DFT results

Compound & Symmetry & Case & Functional & Remark & Result \\
\hline
Sr3LaP3 & P213 & - & r2SCAN and r2SCAN+rVV10 & - & static permittivity 23 \\
AgGaSiSe4 & I-4, #82 & at 300 K & r2SCAN+rVV10 & - & frequency below which heat is carried in 100 nm grains (50%) 34 cm-1; frequency below which heat is carried in 100 nm grains (90%) 82 cm-1 \\
KAg2AsO4 & I-42m, #121 & - & r2SCAN & signs depend on the cell's orientation & second-harmonic coefficient (d14) -6.65 pm/V \\
Pb2WO5 & C2/m & - & r2SCAN & - & energy above hull 5 meV/atom; cohesive energy 5.35 eV/atom; density 7.98 g/cm³; formation energy with spin-orbit coupling -1.791 eV/atom \\